A surface Hf atom (bonded to 5 O, and to O and C of the adsorbate; 0.8 Å below the adsorbate-free surface's top heavy atom) beside intact adsorbed CO2 on bare (001) surface of monoclinic HfO2 (at a coverage of 0.95/nm²) was studied in PBEsol ΔSCF on r2SCAN+rVV10 geometries (remark: its lab check passed, but had no case like this; the surface is metastable, as it has a lower form; its calibration, in a metal, may not carry over; less sure for a transition metal in a compound), where its Hf 4f7/2 core ionization energy (relative to the vacuum level of the surface with no adsorbate, calibrated using one experimental peak) equals 22.11 eV.